Q: What does HSE06 give for neutral fluorine at an interstitial site (F(i)) in AlIn5N3P3 in P3m1, no. 156 (36-atom cell, chemical potentials of the pure elements) (remark: doubtful: it includes the strain energy of another functional's geometry)?
A: The ΔE_f is -1.53 eV.

Task: estimate the HSE12 result for the (11-20) surface of NiCoIn2Sb2 in R3m, no. 160 (slab thickness = 4.3 Å).
Answer: DOS within ~0.2 eV of E_F 0.265 states/eV per atom

Task: estimate the HSE12s+SOC result for the (100) surface of In5Nb2 in P4/mbm, no. 127 (slab thickness = 15.0 Å).
Answer: calculated bandgap energy 0.00 eV

Task: estimate the rVV10 result for neutral antisite sulfur on the platinum sublattice (S(Pt)) (site 2 of 4) in Pt4S4Se3Te in Pm, no. 6 (24-atom cell, chemical potentials of the pure elements).
Answer: ΔE_f 1.98 eV

Task: estimate the PBEsol result for neutral carbon at an interstitial site (C(i)) in Rh9Y2Ca in C2/m, no. 12 (supercell size: 36 atoms).
Answer: DOS within ~0.4 eV of E_F 0.939 states/eV per atom

Q: What does r²SCAN+SOC give for the (010) surface of Al2Th2C3 in Pnnm, no. 58 (slab thickness = 17.3 Å)?
A: The workfunction is 3.03 eV.

Task: estimate the HSEsol result for the (11-20) surface of hexagonal perovskite VCsCl3 (slab thickness = 10.8 Å) (remark: not the ground state).
Answer: conduction band minimum below the vacuum level 2.06 eV

Task: estimate the PET-OMat-S (machine-learned potential) result for the (010) surface of Ag2GeTe3 in Cmc2_1, no. 36 (slab thickness = 7.6 Å).
Answer: E_surf 0.14 J m⁻²